First-principles data

Q: What does LC-ωPBE-D3(BJ)/SMD//B3LYP-D4 give for the aqueous cleavage of the Si-H bond of Si(OSiH3)(SiH3)2-H (a cluster model of silicon's native oxide) by F⁻ (3 additional explicit water molecules, 1 M etchant, associative mechanism) (remark: this method missed its lab check; the change with temperature is unreliable)?
A: The common logarithm of the transition-state theory (TST) rate per bond per second in 1 molar etchant at 80 °C is -2.6.

Task: estimate the PBE0-D3(BJ)/SMD//B3LYP-D4 result for the aqueous cleavage of the Si-O bond of SiH(OSiH3)2-OSiH3 (a cluster model of hydrogen silsesquioxane) by HF with H3O⁺ (3 further explicit waters, etchant at 1 mol/L, its parts already together, associative path) (remark: this method missed its lab check; the change with temperature is unreliable).
Answer: per-bond log10 TST rate (rate in s⁻¹) for 1 M preassociated etchant at T = 80 °C -0.7

Task: estimate the LC-ωPBE-D3(BJ)/SMD//B3LYP-D4 result for the aqueous cleavage of the Si-O bond of SiF3-OSiH3 (a cluster model of SiO2) by water (helped by NH3) (3 further explicit waters, etchant at 1 mol/L, associative path) (remark: this method missed its lab check; the change with temperature is unreliable).
Answer: common logarithm of the transition-state theory (TST) rate per bond per second in 1 molar etchant at 80 °C 4.6

Q: What does DLPNO-CCSD(T)/CBS//B3LYP-D4 plus ωB97M-V/SMD solvation give for the aqueous cleavage of the Si-O bond of Si(OH)2F-OSiH3 (a cluster model of SiO2) by H3PO4 (3 further explicit waters, etchant at 1 mol/L, associative path) (remark: this method missed its lab check; the change with temperature is unreliable)?
A: The common logarithm of the transition-state theory (TST) rate per bond per second in 1 molar etchant at 80 °C is -0.9 and the common logarithm of the transition-state theory (TST) rate per bond per second in 1 molar etchant at 160 °C is -0.4.

Task: estimate the LC-ωPBE-D3(BJ)/SMD//B3LYP-D4 result for the aqueous cleavage of the As-O bond of As(OH)2-OAs(OH)2 (a cluster model of the native oxide of a III-V compound of As) by H2O2 (keeping its O-O bond) (3 additional explicit water molecules, 1 M etchant, direct pathway without adduct formation) (remark: this method missed its lab check; the change with temperature is unreliable; a lower path may exist).
Answer: common logarithm of the transition-state theory (TST) rate per bond per second in 1 molar etchant at 80 °C -1.9

Task: estimate the r2SCAN-D4/SMD//B3LYP-D4 result for Zr-O bond breaking by OH⁻(aq) in ZrO₂ modeled as a ZrF₃-OZr(OH)₃ cluster (with 3 extra water molecules treated explicitly, 1 mol L⁻¹ etchant, via hydrolysis) (remark: this method missed its lab check; the change with temperature is unreliable; the metal has fewer neighbors than in many solids, so may react far more easily than its film; the metal may hold too few waters; ωB97M-V's barriers on metals are below measured ones; forms with a further bridge, which can be much lower, were left out).
Answer: common logarithm of the transition-state theory (TST) rate per bond per second in 1 molar etchant at 80 °C 4.1

Task: estimate the PBE0-D3(BJ)/SMD//B3LYP-D4 result for the aqueous cleavage of the Ge-Sn bond of GeH3-SnH3 (a cluster model of GeSn) by F⁻ (3 further explicit waters, etchant at 1 mol/L, direct path with no adduct) (remark: this method missed its lab check; the change with temperature is unreliable).
Answer: common logarithm of the transition-state theory (TST) rate per bond per second in 1 molar etchant at 80 °C -10.0

Q: What does ωB97M-V/C-PCM//B3LYP-D4 give for the aqueous cleavage of the Si-H bond of SiH(SiH3)2-H (a cluster model of silicon) by HF with H3O⁺ (microsolvated by 3 additional H2O, c(preassociated etchant) = 1 mol/L, direct path without an adduct) (remark: this method missed its lab check; the change with temperature is unreliable)?
A: The per-bond log10 TST rate (rate in s⁻¹) for 1 M preassociated etchant at T = 80 °C is -5.1.

Q: What does ωB97M-V/C-PCM//B3LYP-D4 give for the aqueous cleavage of the Hf-O bond of Hf(OH)3-OSi(OH)3 (a cluster model of a silicate of Hf) by acid hydrolysis with H3O⁺ (with 3 extra water molecules treated explicitly, 1 mol L⁻¹ etchant, via hydrolysis) (remark: this method missed its lab check; the change with temperature is unreliable; the metal has fewer neighbors than in many solids, so may react far more easily than its film; the metal may hold too few waters; ωB97M-V's barriers on metals are below measured ones; forms with a further bridge, which can be much lower, were left out)?
A: The common logarithm of the transition-state theory (TST) rate per bond per second in 1 molar etchant at 80 °C is -0.2 and the common logarithm of the transition-state theory (TST) rate per bond per second in 1 molar etchant at 160 °C is 2.0.

Q: What does PBE0-D3(BJ)/SMD//B3LYP-D4 give for Ti-O bond breaking by OH⁻(aq) in TiO₂ modeled as a Ti(OH)₃-OTi(OH)₃ cluster (with 3 extra water molecules treated explicitly, 1 mol L⁻¹ etchant, via hydrolysis) (remark: this method missed its lab check; the change with temperature is unreliable; the metal has fewer neighbors than in many solids, so may react far more easily than its film; the metal may hold too few waters; ωB97M-V's barriers on metals are below measured ones; forms with a further bridge, which can be much lower, were left out)?
A: The common logarithm of the transition-state theory (TST) rate per bond per second in 1 molar etchant at 80 °C is 6.6.

Task: estimate the PBE0-D3(BJ)/SMD//B3LYP-D4 result for the aqueous oxidation of the Ge-H bond of Ge(SiH3)2F-H (a cluster model of SiGe) by HO2⁻ (3 further explicit waters, etchant at 1 mol/L, multistep oxidation) (remark: this method missed its lab check; the change with temperature is unreliable; ωB97M-V's barriers for Ge and SiGe are far above those from measured etch rates).
Answer: common logarithm of the transition-state theory (TST) rate per bond per second in 1 molar etchant at 80 °C -1.8

Q: What does LC-ωPBE-D3(BJ)/SMD//B3LYP-D4 give for Ga-N bond breaking by H2O in the water-solvated Ga(OH)₂(H₂O)-NH₂ cluster model of GaN (hydrolysis in pure water, 3 additional explicit water molecules) (remark: this method missed its lab check; the change with temperature is unreliable; the metal has fewer neighbors than in many solids, so may react far more easily than its film; the metal may hold too few waters; ωB97M-V's barriers on metals are below measured ones)?
A: The decadic logarithm of the Eyring–Polanyi rate per bond in s⁻¹ at 80 °C in neat water is 3.5 and the decadic logarithm of the Eyring–Polanyi rate per bond in s⁻¹ at 160 °C in neat water is 3.8.

Q: What does LC-ωPBE-D3(BJ)/SMD//B3LYP-D4 give for the aqueous cleavage of the Ga-O bond of Ga(OH)2(H2O)-OGa(OH)2(H2O) (a cluster model of Ga2O3) by NH2OH (by its O) (3 further explicit waters, etchant at 1 mol/L, a path on which the metal first binds the new group) (remark: this method missed its lab check; the change with temperature is unreliable; the metal has fewer neighbors than in many solids, so may react far more easily than its film; the metal may hold too few waters; ωB97M-V's barriers on metals are below measured ones; forms with a further bridge, which can be much lower, were left out)?
A: The common logarithm of the transition-state theory (TST) rate per bond per second in 1 molar etchant at 80 °C is 7.3.

Task: estimate the r2SCAN-D4/SMD//B3LYP-D4 result for the aqueous cleavage of the Al-O bond of [Al(H2O)5-OH2]³⁺ by water (water ligand exchange in neat water with 3 additional explicit waters) (remark: this method missed its lab check; the change with temperature is unreliable; continuum solvation is poor at so high a charge; ωB97M-V's barriers on metals are below measured ones).
Answer: decadic logarithm of the Eyring–Polanyi rate per bond in s⁻¹ at 80 °C in neat water 4.5 and decadic logarithm of the Eyring–Polanyi rate per bond in s⁻¹ at 160 °C in neat water 6.1

Q: What does ωB97M-V/C-PCM//B3LYP-D4 give for the aqueous cleavage of the Si-O bond of Si(OSiH3)3-OH (a cluster model of SiO2) by H3PO4 (3 further explicit waters, etchant at 1 mol/L, associative path) (remark: this method missed its lab check; the change with temperature is unreliable)?
A: The common logarithm of the transition-state theory (TST) rate per bond per second in 1 molar etchant at 80 °C is 0.6 and the common logarithm of the transition-state theory (TST) rate per bond per second in 1 molar etchant at 160 °C is 0.6.

Q: What does r2SCAN-D4/SMD//B3LYP-D4 give for the breaking of the silicon-silicon bond in Si(OH)₃-SiH₃ (a molecular model of silicon) by the F⁻ ion in water (no further explicit waters, etchant at 1 mol/L, associative path) (remark: this method missed its lab check; the change with temperature is unreliable; with so few waters the separated reactants lie too high, so the etchant seems too reactive)?
A: The common logarithm of the transition-state theory (TST) rate per bond per second in 1 molar etchant at 80 °C is 9.1.